Task: estimate the HSE06 result for Mg2RuPt9 in P4/mmm.
Answer: N(E) within ~0.4 eV of EF 0.613 states/eV per atom

Q: What does r2SCAN give for CoNi5S8 in F-43m, no. 216?
A: The N(E) within ~0.4 eV of EF is 0.537 states/eV per atom.

Q: What does SOGGA give for Co substituting for Mn in TiMn2Al in P4/mmm (1 in 16)?
A: The N(E) within ~0.4 eV of EF is 0.716 states/eV per atom, the spin polarization near the Fermi level is -55.24 %, the total spin moment ms of the cell is 21 μB and the maximum local spin moment is 1.745 μB.

Task: estimate the BEEF-vdW result for a Zr_Bi^{×} center in Hf3Zr3AlBi2 in P-62m, no. 189 (27-atom cell).
Answer: N(E) within ~0.4 eV of EF 0.700 states/eV per atom

Q: What does vdW-DF3-opt2 give for Hf4SnC2Bi in P-6m2, no. 187 (remark: doubtful)?
A: The N(E) within ~0.4 eV of EF is 0.398 states/eV per atom.

Task: estimate the HSE06 result for a C_i^{×} center in HfZrCSb in P-3m1, no. 164 (32-atom cell).
Answer: N(E) within ~0.4 eV of EF 0.373 states/eV per atom

Q: What does r2SCAN give for a Sr_Mg^{×} center in Sr2MgIn7 in P-4m2, no. 115 (40-atom cell)?
A: The N(E) within ~0.4 eV of EF is 0.296 states/eV per atom.

Task: estimate the HSE06 result for a Ni_Sb^{×} center (4-fold site) in Sr2Ni4SnSb3 in P-4m2, no. 115 (30-atom cell).
Answer: N(E) within ~0.4 eV of EF 0.462 states/eV per atom

Q: What does LDA give for Ru2O5 in C2/c, no. 15?
A: The N(E) within ~0.4 eV of EF is 0.625 states/eV per atom.

Q: What does BLYP give for NaTi7Al4N4 in Aem2 (far pair)?
A: The N(E) within ~0.4 eV of EF is 0.436 states/eV per atom.

Task: estimate the PBEsol result for a neutral Bi interstitial in AuCu3Sn2Bi2 in P3m1 (32-atom cell).
Answer: N(E) within ~0.4 eV of EF 0.353 states/eV per atom

Q: What does LDA give for La2Cu6P3 in P-62m, no. 189?
A: The N(E) within ~0.4 eV of EF is 0.390 states/eV per atom.